Calculated properties

| compound | space group | theory | result |
|---|---|---|---|
| NaHf₂BS₂ | P3̄m1 | r2SCAN | formation energy per atom -1.4 eV per atom |
| sodium sulfhydrate | R3m | r2SCAN | average volume per atom 17 Å3/atom |